DFT results

One CO molecule in a-SiO2 (normal density, bond-switching model) (at one cell's lowest site, centred 3.27 Å from the nearest atom of the undisturbed glass, closest contact C to O 3.09 Å) was studied in r2SCAN+rVV10 (remark: not checked against measurements; the glass is a bond-switching model), where its energy of solution from the gas phase (negative if energetically favourable) equals -0.33 eV and its zero-point correction to the dissolution energy equals 0.02 eV.

CN surface species on an Al3Ti(110) slab with aluminum termination was studied in rev-vdW-DF2 (remark: this method missed its lab check), where its formation energy w.r.t. CH4(g) + NH3(g) + H2(g) equals 1.99 eV.

Within PBEsol on HSE06 geometries, a Si dangling bond (backed by three O) (charge 0; spin moment 1 μB; 3.5 Å into the amorphous SiO2 from the interface; nearest its centre are Si at 0.0 Å, O at 1.6 Å and O at 1.6 Å) in a stack of SiO2 on Si(110) (model 2) (remark: atoms' shifts narrowly missed their lab check; one small model of the interface) is found to have a defect-induced O 1s XPS binding energy shift in the initial-state approximation, averaged over 2 atoms located 4.0 Å from the center of the defect of 0.01 eV.

rhenium at the coincidence-lattice interface of molybdenum (110) with the nitrogen-terminated (0001) face of WC-type TaN (most stable site, one solute atom per 1.05 nm², matched at 15:14 surface cells, rotated by 0.4°, TaN strained by 1.4% and -0.7%) was studied in DFT (r2SCAN) (remark: an idealized interface, with no sites tried inside the TaN), where its distance between the rhenium solute and its closest molybdenum neighbor equals 2.67 Å, its Bader charge of solute Re equals -0.79 e, its μ_Hirshfeld(Re solute) equals 0.00 Bohr magnetons and its Voronoi volume of the Re solute equals 15.7 Å³.